crystal  space group  method  magnetization M [μB per atom]
CaC3  Immm, No. 71  r2SCAN  0.00
HBr2  P-1, No. 2  HSE06+D3  0.00